formula & space group & method & Tc within anisotropic Migdal-Eliashberg theory at the r2SCAN level [K] & measured \\
\hline
LiAl3 & P63/mmc & anisotropic Eliashberg theory in r2SCAN & 1.3 & - \\
tetragonal HfPd2 & I4/mmm & anisotropic Eliashberg theory in r2SCAN & 0.0 & - \\
monoclinic La10Dy2Al3Sn & Pm & anisotropic Eliashberg theory in r2SCAN & 2.3 & - \\
rhombohedral Li2BaCd2Ge2 & R-3m & anisotropic Eliashberg theory in r2SCAN & 0.0 & - \\
rhombohedral Li2MgB2 & R-3m & anisotropic Eliashberg theory in r2SCAN & 36.8 & - \\
tetragonal Ba2ZrNb4O9 & P4/mmm & anisotropic Eliashberg theory in r2SCAN & 0.0 & - \\
orthorhombic TiCuP & Pnma & anisotropic Eliashberg theory in r2SCAN & 0.0 & - \\
YAlGe & Cmcm & anisotropic Eliashberg theory in r2SCAN & 0.0 & - \\
Lu2RuZn & P4/mmm & anisotropic Eliashberg theory in r2SCAN & 0.5 & - \\
orthorhombic Li4MgAl & Immm & anisotropic Eliashberg theory in r2SCAN & 0.3 & - \\
tetragonal Th2In & I4/mcm & anisotropic Eliashberg theory in r2SCAN & 0.3 & - \\
cubic LiZrRuSn & F-43m & anisotropic Eliashberg theory in r2SCAN & 10.5 & - \\
cubic CaRh2 & Fd-3m & anisotropic Eliashberg theory in r2SCAN & 16.7 & superconducting temperature 6.4 K (C15) \\
KPtTl & Pnma & anisotropic Eliashberg theory in r2SCAN & 0.0 & - \\
Nb2MoGe & Ama2 & anisotropic Eliashberg theory in r2SCAN & 1.4 & - \\
tetragonal LaRuSi3 & I4mm & anisotropic Eliashberg theory in r2SCAN & 1.2 & - \\
orthorhombic PtHgCd & Pmmm & anisotropic Eliashberg theory in r2SCAN & 0.0 & - \\
C49 hafnium disilicide & Cmcm & anisotropic Eliashberg theory in r2SCAN & 0.0 & - \\
tetragonal Ca2AgAl7 & P4mm & anisotropic Eliashberg theory in r2SCAN & 0.0 & - \\
hexagonal RhBe6 & P-6m2 & anisotropic Eliashberg theory in r2SCAN & 0.3 & - \\
Ca2RhH6 & Fm-3m & anisotropic Eliashberg theory in r2SCAN & 0.0 & - \\
Mo4ReP5 & P-6m2 & anisotropic Eliashberg theory in r2SCAN & 1.2 & - \\
rhombohedral LaY2B6C3 & R-3m & anisotropic Eliashberg theory in r2SCAN & 2.1 & - \\